{"compound": "the gas-phase dissociative ionization e⁻ + AlCl3(AsH3) → AlCl3 + AsH3⁺ + 2 e⁻", "method": "CCSD(T)//ωB97X-D3(BJ)", "remark": "not checked against measurements", "thermochemical reaction threshold ΔE(0 K) [eV]": 10.30}
{"compound": "MoSi2", "space_group": "I4/mmm", "system": "free-standing 1.95 nm thick (001) film, 15 atomic layers, both faces Si-terminated and cut 1.29 Å above the next Mo layer, 300 K, current along [010]", "method": "RPBE on rescaled r²SCAN geometries", "remark": "not checked against measurements", "ballistic conductance normalised to width [G₀/nm]": 5.09, "conductance per unit cross-section in the ballistic limit [×10¹⁵ S/m²]": 0.200, "ballistic conductance per unit area normalised by its bulk value": 1.79, "conductivity ratio σ/σ_bulk assuming equal, constant relaxation times": 1.58}
{"compound": "amorphous InGaZnO4", "system": "O atom (bonded to 2 In and 2 Zn; 3.02 Å from the defect) at an O vacancy holding two H (charge +2; as one H on metal and a hydroxyl; the missing O was bonded to 1 In, 1 Ga and 1 Zn; nearest metals Zn at 1.9 Å, Ga at 2.0 Å, In at 2.5 Å, Ga at 2.7 Å and Ga at 3.1 Å)", "method": "HSE06 on r²SCAN geometries", "remark": "such values missed their lab check; a learned potential made the glass; the sign means little, as η is near 1", "C_Q (e²qQ/h) of ¹⁷O [MHz]": -2.26}
{"compound": "wurtzite AlN with Dy on 33.3% of the cation sites", "system": "stress-free, one quasi-random Al32Dy16N48 cell, single domain", "method": "r²SCAN+rVV10", "frozen-ion piezoelectric constant e33 [C/m2]": -0.55, "internal-strain term of e33 [C/m2]": 2.51, "elastic stiffness coefficient C33, clamped-ion contribution [GPa]": 361}